Computed values

crystal, space group, method, remark, heat of formation [eV atom⁻¹], observed
monoclinic BaHfAu8Sb4 (barium hafnium gold antimonide), #12, GGA-PBE, -, -0.2, -
MoRuN2, P3m1, r²SCAN, -, 0.1, -
trigonal ordered AlSe0.75S0.25, #156, PBE+D2, doubtful: it includes the strain energy of another functional's geometry, -0.8, -
InAsAl2N4, P-42m, GGA-PBEsol, doubtful, -0.4, -
trigonal Al3Ga3As5P, #156, GGA-PBE, -, -0.4, -
HfTaNbN3, I4mm, SevenNet-l3i5 (machine-learned potential), doubtful: it relaxed to a cell whose proportions differ from the given one's by over 8%, -1.3, -
tetragonal SnPbSeTe, #123, GGA-PBEsol, doubtful: it includes the strain energy of another functional's geometry, -0.4, -
trigonal Ir-Co-Ni compound IrCo2Ni, #156, GGA-PBEsol, doubtful: it includes the strain energy of another functional's geometry, 0.1, -
tetragonal Ba2SrSnH8 (barium strontium tin hydride), #99, PET-OMat-S (machine-learned potential), doubtful: it includes the strain energy of another functional's geometry, -0.3, -
Ga5PSb4, R3m, rSCAN, doubtful: it includes the strain energy of another functional's geometry, -0.2, -
orthorhombic SrPbSn2O6 (strontium lead tin oxide), #38, GGA-PBEsol, -, -2.0, -
monoclinic MoSn2S6 (molybdenum tin sulfide), #12, optB88-vdW, doubtful: it includes the strain energy of another functional's geometry, -0.6, -
orthorhombic AlB2N2P, #44, PET-OMAD-S (machine-learned potential), -, -0.7, -
hexagonal VCa3CAs2, #187, MACE-MPA-0 (machine-learned potential), -, -0.2, -
tetragonal SnZrO3 (tin zirconium oxide), #99, rVV10, doubtful: it includes the strain energy of another functional's geometry, -2.6, -
rhombohedral ZnPbSeTe, #160, LDA, -, -0.3, -
trigonal SrGeTeO6, #149, r²SCAN, -, -2.0, -
cubic CuS (copper(II) sulfide), #216, r²SCAN, doubtful: it includes the strain energy of another functional's geometry, -0.3, "CuS (hexagonal, P63/mmc): formation enthalpy = -53 kJ/mol"
WMo2ReS8, P-6m2, revPBE, doubtful: it includes the strain energy of another functional's geometry, -0.6, -
orthorhombic Al3As2Sb, #21, revTPSS, doubtful: it includes the strain energy of another functional's geometry, -0.3, -
In2GaPAs2, P3m1, PET-MAD-S 1.6 (machine-learned potential), -, -0.4, -
Ta10Ge3Si3, Fmm2, GGA-PBE, -, -0.5, -
rhombohedral ordered Ge0.3Si0.7, #160, RPBE, doubtful: it includes the strain energy of another functional's geometry, 0.0, -
tetragonal ordered Ca0.5Sr0.5TiO3, #123, SevenNet-0+D3(BJ) (machine-learned potential), -, -3.2, -